Computed values

Ag₂GaBS₄ (I4̄) was studied in self-consistent phonons (a learned potential corrected by r2SCAN, on DFT's structure as the potential relaxed it when warm), where its onset temperature of phonon stability (SCPH, ML potential corrected to r²SCAN) equals 0.0 K, its SCPH anharmonicity σ at T = 300 K excluding zero-point fluctuations (interatomic potential corrected to the r2SCAN level) equals 0.25, its lowest static phonon frequency among unit-cell-doubling modes at 300 K from SCPH using an r²SCAN-corrected interatomic potential equals 34 cm-1, its static-limit frequency of the softest q = 0 optical phonon at 300 K from SCPH with a machine-learned force field corrected to r²SCAN equals 34 cm-1, its static frequency of the lowest zone-center optical phonon, if polar, at 300 K (SCPH, r2SCAN-corrected potential) equals 34 cm-1 and its static ω_min in the supercell (SCPH, r2SCAN-corrected ML potential, T = 300 K) equals 27 cm-1.
Within self-consistent phonons (a learned potential corrected by r2SCAN, on DFT's structure as the potential relaxed it when warm), BaPb (Cmcm) (temperature: 300) is found to have an onset temperature of phonon stability (SCPH, ML potential corrected to r²SCAN) of 0.0 K and a SCPH anharmonicity σ at T = 300 K excluding zero-point fluctuations (interatomic potential corrected to the r2SCAN level) of 0.24.